Simulation summary

monoclinic Ga₂O₃
functional: HSE06 (partly with r²SCAN force constants) + 3- and 4-phonon and isotope scattering
remark: not checked against measurements; the longest shear waves are probably too slow
average scattering rate τ⁻¹ of 1 THz phonons at room temperature: 19 ns⁻¹

zincblende BN
functional: PBEsol (partly with r²SCAN force constants) + 3- and 4-phonon and isotope scattering
remark: not checked against measurements
average scattering rate τ⁻¹ of 3 THz phonons at room temperature: 5.9 ns⁻¹
average scattering rate τ⁻¹ of 4 THz phonons at room temperature: 8.8 ns⁻¹
average scattering rate τ⁻¹ of 6 THz phonons at room temperature: 18 ns⁻¹
average scattering rate τ⁻¹ of 8 THz phonons at room temperature: 23 ns⁻¹
average scattering rate τ⁻¹ of 12 THz phonons at room temperature: 37 ns⁻¹
average scattering rate τ⁻¹ of 16 THz phonons at room temperature: 69 ns⁻¹

zincblende AlP
functional: r²SCAN + 3- and 4-phonon and isotope scattering
remark: not checked against measurements
average scattering rate τ⁻¹ of 1 THz phonons at room temperature: 2.7 ns⁻¹
average scattering rate τ⁻¹ of 1.5 THz phonons at room temperature: 5.4 ns⁻¹
average scattering rate τ⁻¹ of 2 THz phonons at room temperature: 6.8 ns⁻¹
average scattering rate τ⁻¹ of 3 THz phonons at room temperature: 25 ns⁻¹
average scattering rate τ⁻¹ of 4 THz phonons at room temperature: 40 ns⁻¹
average scattering rate τ⁻¹ of 6 THz phonons at room temperature: 56 ns⁻¹